DFT results

At the LDA level, CrAl<sub>2</sub> (space group P6/mmm) shows a density of states within about 0.2 eV of the Fermi level of 0.704 states/eV per atom and a mean Fermi velocity of 2.494 10⁵ m/s.
At the HSE06 level, Ba<sub>3</sub>Sc<sub>2</sub>ZrO<sub>9</sub> (space group P-3m1) shows a lowest optical phonon at the zone centre (negative if imaginary) of 77.45 cm⁻¹.